Relaxed structures from a DFT study of the etch step *Zn + *OH + HF(g) + HF(g) → *Zn-F + HF(g) + H2O(g) (HF turning OH into H2O, with a second HF as the proton's relay) on hydroxylated wurtzite ZnO(10-10), with 3.0 terminal OH, 3.0 bridging OH and 3.0 H2O per nm²

They can include metastable forms, forms that only their symmetry keeps from distorting, and reference structures, such as a clean host or a free molecule. Many lattices were held, and may come from another functional. Learned potentials proposed many of the starting structures, and made any amorphous part.

A slab (32 H, 80 O and 64 Zn atoms), relaxed in r2SCAN+rVV10 with the first 88 atoms held:
176
Lattice="12.9027 0 0 0 10.3924 0 0 0 27.5" pbc="T T F"
H 1.854 4.167 6.003
H 8.318 4.17 6.008
H 1.847 9.373 6
H 8.319 9.37 6.008
H 6.069 4.037 6.57
H 12.515 4.037 6.569
H 6.075 9.238 6.571
H 12.517 9.236 6.568
O 1.286 4.003 6.761
O 5.088 4.026 6.765
O 7.744 4.007 6.762
O 11.533 4.026 6.764
O 1.282 9.206 6.76
O 5.092 9.226 6.764
O 7.747 9.205 6.763
O 11.533 9.224 6.76
H 4.942 3.122 7.176
H 11.389 3.121 7.174
H 4.946 8.321 7.171
H 11.388 8.32 7.169
H 1.544 2.453 7.562
H 7.999 2.456 7.565
H 1.546 7.647 7.561
H 8.002 7.651 7.565
O 4.84 1.925 8.349
O 11.291 1.925 8.347
Zn 1.596 5.087 8.326
Zn 8.048 5.091 8.327
O 4.841 7.121 8.347
O 11.292 7.121 8.347
Zn 1.595 10.286 8.326
Zn 8.048 10.287 8.33
Zn 4.858 0.016 8.387
Zn 11.307 0.016 8.384
O 1.598 1.899 8.387
O 8.049 1.902 8.389
Zn 4.857 5.212 8.388
Zn 11.308 5.212 8.388
O 1.599 7.095 8.386
O 8.051 7.097 8.39
Zn 3.285 2.573 9.286
Zn 6.37 2.577 9.334
Zn 9.738 2.574 9.289
Zn 12.822 2.575 9.333
O 3.223 4.545 9.29
O 9.675 4.546 9.292
Zn 3.287 7.769 9.285
Zn 6.372 7.772 9.333
Zn 9.739 7.77 9.288
Zn 12.823 7.772 9.332
O 3.223 9.742 9.289
O 9.676 9.742 9.292
O 0.008 4.541 9.365
O 6.46 4.542 9.366
O 0.007 9.737 9.365
O 6.46 9.737 9.367
O 3.217 1.942 11.145
O 9.669 1.943 11.146
O 3.217 7.139 11.144
O 9.669 7.139 11.147
O 0 1.941 11.18
O 6.451 1.942 11.181
Zn 0.002 5.164 11.217
Zn 3.221 5.161 11.169
Zn 6.453 5.164 11.218
Zn 9.673 5.161 11.171
O 0 7.138 11.18
O 6.451 7.138 11.181
Zn 0.001 10.359 11.217
Zn 3.221 10.357 11.169
Zn 6.452 10.36 11.218
Zn 9.673 10.357 11.171
Zn 1.617 2.58 12.08
Zn 4.825 2.575 12.082
Zn 8.068 2.58 12.08
Zn 11.278 2.576 12.082
O 1.624 4.546 12.136
O 4.824 4.545 12.131
O 8.075 4.546 12.136
O 11.277 4.545 12.132
Zn 1.617 7.776 12.079
Zn 4.826 7.771 12.081
Zn 8.068 7.777 12.08
Zn 11.279 7.772 12.082
O 1.623 9.742 12.136
O 4.824 9.74 12.131
O 8.075 9.743 12.136
O 11.276 9.74 12.132
O 1.601 1.961 13.955
O 4.847 1.958 13.96
O 8.05 1.961 13.956
O 11.299 1.959 13.961
Zn 1.617 5.187 13.992
Zn 4.853 5.181 13.988
Zn 8.067 5.187 13.993
Zn 11.305 5.18 13.989
O 1.604 7.158 13.956
O 4.851 7.155 13.96
O 8.054 7.157 13.956
O 11.301 7.154 13.96
Zn 1.612 10.383 13.992
Zn 4.848 10.376 13.988
Zn 8.062 10.383 13.993
Zn 11.3 10.377 13.988
Zn 0.003 2.575 14.929
Zn 3.22 2.577 14.884
Zn 6.452 2.575 14.93
Zn 9.67 2.577 14.884
O 0.012 4.555 14.939
O 3.23 4.552 14.908
O 6.462 4.555 14.939
O 9.681 4.552 14.908
Zn 0.005 7.77 14.93
Zn 3.225 7.773 14.885
Zn 6.457 7.771 14.931
Zn 9.674 7.773 14.884
O 3.226 9.748 14.907
O 9.678 9.748 14.907
O 0.008 9.75 14.937
O 6.458 9.751 14.939
O 3.213 1.952 16.734
O 9.664 1.951 16.734
O 3.214 7.149 16.735
O 9.665 7.148 16.735
O -0.001 1.958 16.807
O 6.45 1.958 16.808
Zn 3.306 5.182 16.756
Zn 6.392 5.18 16.802
Zn 9.758 5.181 16.756
Zn 12.844 5.178 16.802
O 0 7.153 16.808
O 6.452 7.155 16.81
Zn 3.305 10.376 16.755
Zn 6.39 10.375 16.802
Zn 9.756 10.376 16.756
Zn 12.843 10.375 16.799
Zn 4.815 2.622 17.72
Zn 11.266 2.62 17.719
O 1.628 4.506 17.71
O 8.079 4.506 17.709
Zn 4.817 7.817 17.722
Zn 11.268 7.816 17.72
O 1.626 9.702 17.709
O 8.077 9.703 17.709
O 11.289 9.728 17.749
Zn 1.626 2.498 17.779
Zn 8.078 2.499 17.779
O 4.838 4.534 17.751
O 11.289 4.532 17.751
Zn 1.626 7.696 17.781
Zn 8.079 7.696 17.782
O 4.836 9.729 17.752
H 1.68 5.068 18.533
H 8.132 5.069 18.531
H 1.679 10.266 18.531
H 8.131 10.267 18.531
H 4.735 0.521 18.915
H 11.187 0.519 18.914
H 4.735 5.716 18.915
H 11.188 5.716 18.916
O 1.932 1.399 19.338
O 4.591 1.425 19.336
O 8.386 1.4 19.338
O 11.042 1.423 19.334
O 1.935 6.599 19.34
O 4.59 6.62 19.336
O 8.387 6.596 19.339
O 11.044 6.62 19.336
H 3.608 1.435 19.533
H 10.059 1.433 19.531
H 3.606 6.631 19.531
H 10.061 6.63 19.533
H 1.356 1.555 20.092
H 7.812 1.557 20.094
H 1.361 6.755 20.096
H 7.812 6.751 20.095

A slab (2 F, 34 H, 80 O and 64 Zn atoms), relaxed in r2SCAN+rVV10 with the first 88 atoms held:
180
Lattice="12.9027 0 0 0 10.3924 0 0 0 27.5" pbc="T T F"
H 1.854 4.167 6.003
H 8.318 4.17 6.008
H 1.847 9.373 6
H 8.319 9.37 6.008
H 6.069 4.037 6.57
H 12.515 4.037 6.569
H 6.075 9.238 6.571
H 12.517 9.236 6.568
O 1.286 4.003 6.761
O 5.088 4.026 6.765
O 7.744 4.007 6.762
O 11.533 4.026 6.764
O 1.282 9.206 6.76
O 5.092 9.226 6.764
O 7.747 9.205 6.763
O 11.533 9.224 6.76
H 4.942 3.122 7.176
H 11.389 3.121 7.174
H 4.946 8.321 7.171
H 11.388 8.32 7.169
H 1.544 2.453 7.562
H 7.999 2.456 7.565
H 1.546 7.647 7.561
H 8.002 7.651 7.565
O 4.84 1.925 8.349
O 11.291 1.925 8.347
Zn 1.596 5.087 8.326
Zn 8.048 5.091 8.327
O 4.841 7.121 8.347
O 11.292 7.121 8.347
Zn 1.595 10.286 8.326
Zn 8.048 10.287 8.33
Zn 4.858 0.016 8.387
Zn 11.307 0.016 8.384
O 1.598 1.899 8.387
O 8.049 1.902 8.389
Zn 4.857 5.212 8.388
Zn 11.308 5.212 8.388
O 1.599 7.095 8.386
O 8.051 7.097 8.39
Zn 3.285 2.573 9.286
Zn 6.37 2.577 9.334
Zn 9.738 2.574 9.289
Zn 12.822 2.575 9.333
O 3.223 4.545 9.29
O 9.675 4.546 9.292
Zn 3.287 7.769 9.285
Zn 6.372 7.772 9.333
Zn 9.739 7.77 9.288
Zn 12.823 7.772 9.332
O 3.223 9.742 9.289
O 9.676 9.742 9.292
O 0.008 4.541 9.365
O 6.46 4.542 9.366
O 0.007 9.737 9.365
O 6.46 9.737 9.367
O 3.217 1.942 11.145
O 9.669 1.943 11.146
O 3.217 7.139 11.144
O 9.669 7.139 11.147
O 0 1.941 11.18
O 6.451 1.942 11.181
Zn 0.002 5.164 11.217
Zn 3.221 5.161 11.169
Zn 6.453 5.164 11.218
Zn 9.673 5.161 11.171
O 0 7.138 11.18
O 6.451 7.138 11.181
Zn 0.001 10.359 11.217
Zn 3.221 10.357 11.169
Zn 6.452 10.36 11.218
Zn 9.673 10.357 11.171
Zn 1.617 2.58 12.08
Zn 4.825 2.575 12.082
Zn 8.068 2.58 12.08
Zn 11.278 2.576 12.082
O 1.624 4.546 12.136
O 4.824 4.545 12.131
O 8.075 4.546 12.136
O 11.277 4.545 12.132
Zn 1.617 7.776 12.079
Zn 4.826 7.771 12.081
Zn 8.068 7.777 12.08
Zn 11.279 7.772 12.082
O 1.623 9.742 12.136
O 4.824 9.74 12.131
O 8.075 9.743 12.136
O 11.276 9.74 12.132
O 1.608 1.955 13.953
O 4.843 1.952 13.956
O 8.046 1.964 13.953
O 11.289 1.96 13.955
Zn 1.632 5.193 13.989
Zn 4.84 5.182 13.99
Zn 8.051 5.192 13.989
Zn 11.293 5.191 13.98
O 1.624 7.161 13.967
O 4.836 7.154 13.971
O 8.041 7.161 13.958
O 11.307 7.163 13.967
Zn 1.629 10.372 13.997
Zn 4.837 10.366 13.992
Zn 8.057 10.386 13.989
Zn 11.29 10.378 13.982
Zn 0 2.579 14.898
Zn 3.224 2.579 14.884
Zn 6.444 2.571 14.928
Zn 9.662 2.579 14.879
O 0.01 4.56 14.909
O 3.228 4.556 14.936
O 6.453 4.552 14.934
O 9.674 4.554 14.894
Zn 0.022 7.776 14.931
Zn 6.439 7.772 14.95
Zn 9.664 7.781 14.873
O 3.228 9.721 14.921
O 0.001 9.752 14.912
O 6.459 9.751 14.925
O 9.672 9.754 14.908
Zn 3.232 7.743 14.957
O 3.232 1.943 16.725
O 9.668 1.966 16.732
Zn 9.748 5.183 16.735
Zn 12.852 5.198 16.749
O 9.674 7.148 16.722
Zn 12.807 0.002 16.762
O 6.469 1.959 16.804
O 12.881 1.976 16.777
Zn 3.32 5.164 16.799
Zn 6.4 5.192 16.788
O 3.216 7.119 16.836
O 0.05 7.168 16.822
O 6.437 7.162 16.824
Zn 3.325 10.361 16.77
Zn 6.418 10.371 16.788
Zn 9.752 10.389 16.755
O 1.582 9.771 17.637
Zn 1.623 2.437 17.741
Zn 4.83 2.586 17.73
Zn 11.269 2.639 17.71
O 1.612 4.46 17.68
O 8.086 4.516 17.705
O 11.301 4.558 17.729
Zn 11.277 7.828 17.664
O 4.877 9.736 17.727
O 8.093 9.693 17.711
O 11.282 9.733 17.747
Zn 8.082 2.508 17.785
O 4.862 4.504 17.759
Zn 8.075 7.68 17.78
Zn 1.656 7.769 17.856
Zn 4.798 7.827 17.871
H 1.517 4.89 18.55
H 8.166 5.09 18.52
H 1.665 10.277 18.49
H 8.142 10.253 18.534
H 11.194 5.667 18.799
H 4.739 0.489 18.913
H 11.198 0.541 18.916
H 5.033 5.576 18.875
O 1.944 1.427 19.341
O 4.596 1.395 19.336
O 8.404 1.41 19.339
O 11.051 1.447 19.327
O 8.483 6.598 19.333
O 11.125 6.573 19.29
O 5.168 6.468 19.362
F 3.014 8.37 19.383
H 3.614 1.41 19.539
H 10.066 1.452 19.525
O 0.975 6.494 19.479
H 10.154 6.622 19.55
H 0.032 6.567 19.733
H 7.839 6.685 20.045
H 1.364 1.573 20.093
H 7.835 1.561 20.1
H 4.524 6.484 20.096
H 1.549 6.556 20.278
H 3.034 7.643 20.334
F 3.014 6.838 21.057

A slab (2 F, 34 H, 80 O and 64 Zn atoms), relaxed in r2SCAN+rVV10 with the first 88 atoms held:
180
Lattice="12.9027 0 0 0 10.3924 0 0 0 27.5" pbc="T T F"
H 1.854 4.167 6.003
H 8.318 4.17 6.008
H 1.847 9.373 6
H 8.319 9.37 6.008
H 6.069 4.037 6.57
H 12.515 4.037 6.569
H 6.075 9.238 6.571
H 12.517 9.236 6.568
O 1.286 4.003 6.761
O 5.088 4.026 6.765
O 7.744 4.007 6.762
O 11.533 4.026 6.764
O 1.282 9.206 6.76
O 5.092 9.226 6.764
O 7.747 9.205 6.763
O 11.533 9.224 6.76
H 4.942 3.122 7.176
H 11.389 3.121 7.174
H 4.946 8.321 7.171
H 11.388 8.32 7.169
H 1.544 2.453 7.562
H 7.999 2.456 7.565
H 1.546 7.647 7.561
H 8.002 7.651 7.565
O 4.84 1.925 8.349
O 11.291 1.925 8.347
Zn 1.596 5.087 8.326
Zn 8.048 5.091 8.327
O 4.841 7.121 8.347
O 11.292 7.121 8.347
Zn 1.595 10.286 8.326
Zn 8.048 10.287 8.33
Zn 4.858 0.016 8.387
Zn 11.307 0.016 8.384
O 1.598 1.899 8.387
O 8.049 1.902 8.389
Zn 4.857 5.212 8.388
Zn 11.308 5.212 8.388
O 1.599 7.095 8.386
O 8.051 7.097 8.39
Zn 3.285 2.573 9.286
Zn 6.37 2.577 9.334
Zn 9.738 2.574 9.289
Zn 12.822 2.575 9.333
O 3.223 4.545 9.29
O 9.675 4.546 9.292
Zn 3.287 7.769 9.285
Zn 6.372 7.772 9.333
Zn 9.739 7.77 9.288
Zn 12.823 7.772 9.332
O 3.223 9.742 9.289
O 9.676 9.742 9.292
O 0.008 4.541 9.365
O 6.46 4.542 9.366
O 0.007 9.737 9.365
O 6.46 9.737 9.367
O 3.217 1.942 11.145
O 9.669 1.943 11.146
O 3.217 7.139 11.144
O 9.669 7.139 11.147
O 0 1.941 11.18
O 6.451 1.942 11.181
Zn 0.002 5.164 11.217
Zn 3.221 5.161 11.169
Zn 6.453 5.164 11.218
Zn 9.673 5.161 11.171
O 0 7.138 11.18
O 6.451 7.138 11.181
Zn 0.001 10.359 11.217
Zn 3.221 10.357 11.169
Zn 6.452 10.36 11.218
Zn 9.673 10.357 11.171
Zn 1.617 2.58 12.08
Zn 4.825 2.575 12.082
Zn 8.068 2.58 12.08
Zn 11.278 2.576 12.082
O 1.624 4.546 12.136
O 4.824 4.545 12.131
O 8.075 4.546 12.136
O 11.277 4.545 12.132
Zn 1.617 7.776 12.079
Zn 4.826 7.771 12.081
Zn 8.068 7.777 12.08
Zn 11.279 7.772 12.082
O 1.623 9.742 12.136
O 4.824 9.74 12.131
O 8.075 9.743 12.136
O 11.276 9.74 12.132
O 8.066 7.153 13.948
O 1.61 1.958 13.955
O 4.84 1.96 13.957
O 8.046 1.961 13.953
O 11.292 1.954 13.955
Zn 1.626 5.189 13.995
Zn 4.832 5.176 13.995
Zn 8.051 5.183 13.992
Zn 11.292 5.18 13.984
O 1.619 7.161 13.97
O 4.843 7.151 13.962
O 11.306 7.152 13.961
Zn 1.625 10.375 13.998
Zn 4.842 10.377 13.987
Zn 8.065 10.385 13.992
Zn 11.297 10.372 13.987
Zn -0.001 2.576 14.905
Zn 3.223 2.602 14.881
Zn 6.446 2.568 14.93
Zn 9.665 2.569 14.884
O 6.447 4.547 14.932
O 9.672 4.544 14.897
O 0.007 4.556 14.919
Zn 3.238 7.75 14.928
Zn 0.006 7.761 14.93
Zn 6.464 7.779 14.899
Zn 9.679 7.772 14.887
O 0.008 9.739 14.924
O 3.234 9.725 14.913
O 9.677 9.746 14.909
O 6.458 9.758 14.931
O 3.222 4.579 14.963
Zn 3.353 0.008 16.744
O 9.662 1.941 16.731
O 3.253 1.968 16.72
Zn 9.738 5.174 16.739
O 9.689 7.141 16.732
O 6.459 1.963 16.809
O 12.884 1.956 16.778
Zn 6.386 5.175 16.79
Zn 12.84 5.161 16.781
O 0.018 7.139 16.826
O 3.234 7.144 16.818
O 6.478 7.147 16.758
Zn 6.41 10.382 16.797
Zn 9.76 10.367 16.762
Zn 12.816 10.381 16.78
Zn 3.284 5.166 16.85
O 1.637 9.792 17.638
Zn 1.632 2.446 17.731
Zn 4.836 2.631 17.74
Zn 11.265 2.608 17.712
O 1.595 4.457 17.698
O 8.074 4.502 17.7
O 11.278 4.523 17.73
Zn 1.628 7.802 17.695
Zn 4.879 7.826 17.723
O 4.86 9.73 17.748
O 8.084 9.688 17.707
Zn 8.085 2.5 17.788
O 4.852 4.547 17.793
Zn 8.086 7.678 17.765
Zn 11.276 7.804 17.752
O 11.291 9.712 17.752
H 8.132 5.086 18.515
H 8.136 10.246 18.533
H 1.684 10.299 18.497
H 1.391 4.714 18.648
H 11.122 5.657 18.819
H 4.754 0.535 18.945
H 11.199 0.521 18.933
H 4.97 5.708 18.951
O 1.964 1.413 19.321
O 4.6 1.441 19.344
O 8.394 1.392 19.336
O 11.044 1.429 19.333
O 11.024 6.541 19.318
O 5.133 6.633 19.322
O 8.384 6.572 19.317
H 3.609 1.449 19.527
H 10.059 1.432 19.528
H 10.045 6.578 19.537
F 1.645 7.544 19.611
H 7.726 6.683 20.011
H 7.828 1.545 20.099
H 1.43 1.615 20.096
O 0.781 5.124 20.105
H 1.037 6.072 20.106
H 4.535 6.817 20.083
H 12.72 5.148 20.151
H 2.693 7.57 20.549
F 3.474 7.476 21.138

A slab (2 F, 34 H, 80 O and 64 Zn atoms), relaxed in r2SCAN+rVV10 with the first 88 atoms held:
180
Lattice="12.9027 0 0 0 10.3924 0 0 0 27.5" pbc="T T F"
H 1.854 4.167 6.003
H 8.318 4.17 6.008
H 1.847 9.373 6
H 8.319 9.37 6.008
H 6.069 4.037 6.57
H 12.515 4.037 6.569
H 6.075 9.238 6.571
H 12.517 9.236 6.568
O 1.286 4.003 6.761
O 5.088 4.026 6.765
O 7.744 4.007 6.762
O 11.533 4.026 6.764
O 1.282 9.206 6.76
O 5.092 9.226 6.764
O 7.747 9.205 6.763
O 11.533 9.224 6.76
H 4.942 3.122 7.176
H 11.389 3.121 7.174
H 4.946 8.321 7.171
H 11.388 8.32 7.169
H 1.544 2.453 7.562
H 7.999 2.456 7.565
H 1.546 7.647 7.561
H 8.002 7.651 7.565
O 4.84 1.925 8.349
O 11.291 1.925 8.347
Zn 1.596 5.087 8.326
Zn 8.048 5.091 8.327
O 4.841 7.121 8.347
O 11.292 7.121 8.347
Zn 1.595 10.286 8.326
Zn 8.048 10.287 8.33
Zn 4.858 0.016 8.387
Zn 11.307 0.016 8.384
O 1.598 1.899 8.387
O 8.049 1.902 8.389
Zn 4.857 5.212 8.388
Zn 11.308 5.212 8.388
O 1.599 7.095 8.386
O 8.051 7.097 8.39
Zn 3.285 2.573 9.286
Zn 6.37 2.577 9.334
Zn 9.738 2.574 9.289
Zn 12.822 2.575 9.333
O 3.223 4.545 9.29
O 9.675 4.546 9.292
Zn 3.287 7.769 9.285
Zn 6.372 7.772 9.333
Zn 9.739 7.77 9.288
Zn 12.823 7.772 9.332
O 3.223 9.742 9.289
O 9.676 9.742 9.292
O 0.008 4.541 9.365
O 6.46 4.542 9.366
O 0.007 9.737 9.365
O 6.46 9.737 9.367
O 3.217 1.942 11.145
O 9.669 1.943 11.146
O 3.217 7.139 11.144
O 9.669 7.139 11.147
O 0 1.941 11.18
O 6.451 1.942 11.181
Zn 0.002 5.164 11.217
Zn 3.221 5.161 11.169
Zn 6.453 5.164 11.218
Zn 9.673 5.161 11.171
O 0 7.138 11.18
O 6.451 7.138 11.181
Zn 0.001 10.359 11.217
Zn 3.221 10.357 11.169
Zn 6.452 10.36 11.218
Zn 9.673 10.357 11.171
Zn 1.617 2.58 12.08
Zn 4.825 2.575 12.082
Zn 8.068 2.58 12.08
Zn 11.278 2.576 12.082
O 1.624 4.546 12.136
O 4.824 4.545 12.131
O 8.075 4.546 12.136
O 11.277 4.545 12.132
Zn 1.617 7.776 12.079
Zn 4.826 7.771 12.081
Zn 8.068 7.777 12.08
Zn 11.279 7.772 12.082
O 1.623 9.742 12.136
O 4.824 9.74 12.131
O 8.075 9.743 12.136
O 11.276 9.74 12.132
O 1.599 1.962 13.953
O 4.838 1.959 13.958
O 8.049 1.962 13.954
O 11.299 1.958 13.963
Zn 1.624 5.184 13.994
Zn 4.856 5.178 13.988
Zn 8.083 5.183 13.996
Zn 11.307 5.184 13.986
O 1.604 7.155 13.954
O 4.849 7.151 13.955
O 8.056 7.153 13.955
O 11.306 7.157 13.963
Zn 1.613 10.384 13.993
Zn 4.836 10.378 13.988
Zn 8.056 10.382 13.991
Zn 11.302 10.373 13.99
Zn 0.008 2.572 14.932
Zn 3.214 2.576 14.898
Zn 6.442 2.575 14.92
Zn 9.668 2.576 14.874
O 0.007 4.555 14.94
O 3.236 4.551 14.905
O 6.474 4.554 14.932
O 9.697 4.553 14.936
Zn 0.015 7.773 14.932
Zn 3.225 7.777 14.885
Zn 6.45 7.769 14.921
Zn 9.673 7.768 14.88
O 6.453 9.747 14.928
O 9.673 9.743 14.903
O 0.009 9.751 14.94
O 3.222 9.751 14.913
O 3.193 1.95 16.74
O 9.64 1.968 16.73
O 9.673 7.121 16.732
O 3.221 7.154 16.724
Zn 9.743 10.39 16.743
O 0.001 1.967 16.811
O 6.434 1.955 16.793
Zn 3.324 5.19 16.757
Zn 6.393 5.174 16.793
Zn 9.778 5.155 16.789
Zn 12.876 5.179 16.794
O 0.004 7.149 16.817
O 6.456 7.147 16.8
Zn 3.296 10.378 16.771
Zn 6.371 10.373 16.79
Zn 12.866 10.382 16.807
Zn 11.257 2.549 17.711
Zn 4.798 2.613 17.722
O 1.654 4.513 17.674
O 4.855 4.522 17.74
O 8.092 4.501 17.723
Zn 8.073 7.706 17.745
Zn 4.815 7.811 17.73
Zn 11.271 7.85 17.654
O 1.623 9.692 17.718
O 4.836 9.721 17.747
O 8.072 9.706 17.689
O 11.281 9.746 17.719
Zn 1.617 2.523 17.833
Zn 8.043 2.484 17.78
O 11.33 4.515 17.83
Zn 1.643 7.691 17.814
H 1.697 5.056 18.518
H 1.674 10.256 18.546
H 8.11 10.266 18.517
H 8.123 5.034 18.555
H 4.735 0.52 18.93
H 11.143 0.494 18.944
H 4.761 5.719 18.933
H 11.105 5.815 18.989
H 12.172 4.207 19.097
O 1.941 1.37 19.335
O 4.581 1.425 19.337
O 8.324 1.377 19.331
O 10.978 1.401 19.339
O 1.997 6.557 19.315
O 4.605 6.623 19.337
O 8.42 6.667 19.352
O 10.924 6.722 19.356
H 3.593 1.426 19.53
H 9.997 1.406 19.535
H 3.606 6.618 19.517
H 9.885 6.731 19.51
F 12.786 3.906 19.79
H 7.742 1.526 20.083
H 1.385 1.568 20.097
H 1.424 6.759 20.069
H 7.889 6.857 20.132
H 12.017 7.271 20.355
F 12.769 7.688 20.783

A slab (2 F, 34 H, 80 O and 64 Zn atoms), relaxed in r2SCAN+rVV10 with the first 88 atoms held:
180
Lattice="12.9027 0 0 0 10.3924 0 0 0 27.5" pbc="T T F"
H 1.854 4.167 6.003
H 8.318 4.17 6.008
H 1.847 9.373 6
H 8.319 9.37 6.008
H 6.069 4.037 6.57
H 12.515 4.037 6.569
H 6.075 9.238 6.571
H 12.517 9.236 6.568
O 1.286 4.003 6.761
O 5.088 4.026 6.765
O 7.744 4.007 6.762
O 11.533 4.026 6.764
O 1.282 9.206 6.76
O 5.092 9.226 6.764
O 7.747 9.205 6.763
O 11.533 9.224 6.76
H 4.942 3.122 7.176
H 11.389 3.121 7.174
H 4.946 8.321 7.171
H 11.388 8.32 7.169
H 1.544 2.453 7.562
H 7.999 2.456 7.565
H 1.546 7.647 7.561
H 8.002 7.651 7.565
O 4.84 1.925 8.349
O 11.291 1.925 8.347
Zn 1.596 5.087 8.326
Zn 8.048 5.091 8.327
O 4.841 7.121 8.347
O 11.292 7.121 8.347
Zn 1.595 10.286 8.326
Zn 8.048 10.287 8.33
Zn 4.858 0.016 8.387
Zn 11.307 0.016 8.384
O 1.598 1.899 8.387
O 8.049 1.902 8.389
Zn 4.857 5.212 8.388
Zn 11.308 5.212 8.388
O 1.599 7.095 8.386
O 8.051 7.097 8.39
Zn 3.285 2.573 9.286
Zn 6.37 2.577 9.334
Zn 9.738 2.574 9.289
Zn 12.822 2.575 9.333
O 3.223 4.545 9.29
O 9.675 4.546 9.292
Zn 3.287 7.769 9.285
Zn 6.372 7.772 9.333
Zn 9.739 7.77 9.288
Zn 12.823 7.772 9.332
O 3.223 9.742 9.289
O 9.676 9.742 9.292
O 0.008 4.541 9.365
O 6.46 4.542 9.366
O 0.007 9.737 9.365
O 6.46 9.737 9.367
O 3.217 1.942 11.145
O 9.669 1.943 11.146
O 3.217 7.139 11.144
O 9.669 7.139 11.147
O 0 1.941 11.18
O 6.451 1.942 11.181
Zn 0.002 5.164 11.217
Zn 3.221 5.161 11.169
Zn 6.453 5.164 11.218
Zn 9.673 5.161 11.171
O 0 7.138 11.18
O 6.451 7.138 11.181
Zn 0.001 10.359 11.217
Zn 3.221 10.357 11.169
Zn 6.452 10.36 11.218
Zn 9.673 10.357 11.171
Zn 1.617 2.58 12.08
Zn 4.825 2.575 12.082
Zn 8.068 2.58 12.08
Zn 11.278 2.576 12.082
O 1.624 4.546 12.136
O 4.824 4.545 12.131
O 8.075 4.546 12.136
O 11.277 4.545 12.132
Zn 1.617 7.776 12.079
Zn 4.826 7.771 12.081
Zn 8.068 7.777 12.08
Zn 11.279 7.772 12.082
O 1.623 9.742 12.136
O 4.824 9.74 12.131
O 8.075 9.743 12.136
O 11.276 9.74 12.132
O 1.608 1.964 13.952
O 4.842 1.958 13.958
O 8.043 1.967 13.956
O 11.294 1.958 13.965
Zn 1.621 5.188 13.988
Zn 4.848 5.181 13.988
Zn 8.065 5.184 13.994
Zn 11.295 5.188 13.985
O 1.594 7.156 13.958
O 4.839 7.154 13.958
O 8.049 7.153 13.959
O 11.293 7.158 13.969
Zn 1.629 10.386 13.987
Zn 4.843 10.377 13.988
Zn 8.045 10.387 13.988
Zn 11.298 10.369 13.996
Zn 0.009 2.572 14.914
Zn 3.221 2.578 14.894
Zn 6.442 2.575 14.931
Zn 9.662 2.576 14.879
O 0.004 4.554 14.931
O 3.227 4.553 14.912
O 6.46 4.554 14.938
O 9.684 4.554 14.928
Zn 3.213 7.774 14.89
Zn 6.443 7.77 14.926
Zn 9.663 7.778 14.895
Zn 12.901 7.78 14.938
O 3.23 9.748 14.916
O 9.657 9.747 14.884
O 0.025 9.752 14.91
O 6.45 9.75 14.94
O 3.212 1.949 16.739
O 9.626 1.952 16.732
O 3.203 7.148 16.736
Zn 9.721 10.364 16.746
O 0.036 1.966 16.795
O 6.439 1.954 16.805
Zn 0.023 5.202 16.767
Zn 3.312 5.184 16.763
Zn 6.378 5.178 16.8
Zn 9.694 5.206 16.761
O 9.656 7.148 16.758
O 6.437 7.151 16.801
O 12.89 7.153 16.828
Zn 3.308 10.375 16.768
Zn 6.375 10.372 16.804
Zn 12.881 10.367 16.786
O 11.292 9.781 17.62
Zn 11.272 2.384 17.675
Zn 4.81 2.615 17.731
O 11.302 4.449 17.654
O 1.632 4.51 17.716
O 8.071 4.504 17.722
Zn 4.806 7.81 17.731
Zn 11.262 7.886 17.703
O 1.64 9.69 17.72
O 8.058 9.7 17.719
Zn 1.642 2.517 17.81
Zn 8.046 2.5 17.794
O 4.838 4.524 17.754
Zn 1.628 7.69 17.819
Zn 8.05 7.701 17.789
O 4.835 9.72 17.762
H 1.705 5.115 18.53
H 8.098 5.086 18.542
H 1.681 10.258 18.542
H 8.134 10.257 18.542
H 11.42 4.605 18.632
H 4.742 0.514 18.929
H 4.736 5.714 18.933
O 1.95 1.39 19.34
O 4.599 1.42 19.343
O 1.945 6.533 19.319
O 4.58 6.617 19.344
O 8.284 6.558 19.334
O 8.365 1.421 19.361
H 3.613 1.429 19.539
H 3.592 6.61 19.539
O 10.808 7.226 19.509
O 10.922 1.982 19.579
H 9.878 6.886 19.648
H 9.945 1.754 19.68
H 7.742 1.542 20.085
H 1.404 1.563 20.113
H 11.139 2.802 20.077
F 11.897 4.293 20.127
H 1.309 6.565 20.053
H 7.665 6.699 20.058
H 11.441 6.918 20.196
H 12.348 5.292 20.682
F 12.668 6.24 21.044
